Calculated properties

According to vdW-DF, As_W in D019 WIr₃ (1 out of 6) (remark: doubtful: it includes the strain energy of another functional's geometry) has an energy of substitution of 2.43 eV.
At the HSE06 level, Sn_In (site 2 of 5) in In₅GaAs₂Sb₄ (Cm) (1 out of 15) (remark: doubtful) shows an energy of substitution of 0.82 eV.
At the HSE06 level, Sr₄Bi₂O (I4mm) shows a calculated bandgap energy of 1.50 eV.
At the rVV10 level, TaHf₂S₄Te₂ (Cm) shows a density of electronic states g(E) within roughly 0.4 eV on either side of the Fermi level of 0.559 states/eV per atom.
At the vdW-DF level, neutral Cuᵢ in Au₅Ag₂Cu (C2/m) (calculated in a cell of 32 atoms) shows a density of electronic states g(E) within roughly 0.4 eV on either side of the Fermi level of 0.279 states/eV per atom.
At the PBEsol level, Sr₂AsBr (I4₁/amd) shows a Voigt–Reuss–Hill shear modulus of 20.83 GPa, a Hill-averaged Young's modulus of 51.32 GPa, an elastic stiffness c11 of 90.51 GPa, an elastic stiffness c12 of 13.29 GPa, an elastic stiffness c13 of 12.39 GPa and an elastic stiffness c33 of 44.94 GPa.
According to HSE06, a (110)-oriented surface of BaCrO₄ (I4₁/amd) (11.1 Å thick film) has a calculated bandgap energy of 3.96 eV. In experiments on bulk BaCrO4 (Pnma), the band gap is 2.63 eV.
According to SG4, LiMgCl2Br (P21/m) has a CBM effective mass of 0.37 mₑ.
At the HISS level, Rh4CuAl5 (P4/mmm) shows a density of electronic states g(E) within roughly 0.2 eV on either side of the Fermi level of 0.166 states/eV per atom.
According to HSE03, the (110) surface of Si2C (I41/amd) (4.6 Å film) has a calculated Eg (direct) of 0.581 eV.
According to r2SCAN+rVV10, a sheet of Pb5S2I6 (C2/m) (2 layers) has an ionization energy of 6.06 eV.
According to PBEsol, Cu₂HgSnS₄ (I4̄2m) has a calculated energy gap between occupied and unoccupied states of 0.018 eV.
According to PBEsol, Sb_P in CsPO₂H₂ (Pnma) (1 out of 8) has an energy of substitution of 4.11 eV.
At the WC level, a (100)-oriented surface of Cs₂TlVSe₄ (I4̄2m) (12.7 Å thick film) shows an ionization energy of 5.17 eV.
According to SCAN, Ra_Cs (site 2 of 2) in CsFeF₄ (P4/nmm) (1 out of 4) (remark: not the ground state; doubtful: it includes the strain energy of another functional's geometry) has an energy of substitution of -3.19 eV.
According to LDA, the (110) surface of PtAl3 (Pnma) (7.6 Å film) (remark: doubtful: it includes the strain energy of another functional's geometry) has an E_surf of 1.37 J m-2.